DFT results

With PBEsol, we obtain for S diffusion along the [1-210] symmetric tilt boundary with a (20-21) boundary plane in hcp Ru (remark: the same calculation in r2SCAN missed its lab check) a segregation energy relative to the most stable site in bulk Ru (negative = favourable) of -1.59 eV.